r2SCAN meta-GGA predicts that calcium monoaluminate (CaAl₂O₄) in P6₃22, No. 182 has a crystal density of 2.82 g/cm^3, a decomposition energy ΔE_d (compound minus competing phases) of 141 meV per atom and an atomization energy per atom of 6.13 eV per atom. Experiment gives CaAl2O4 (P21/c) a density of 2.981 g/cm³ (298 K).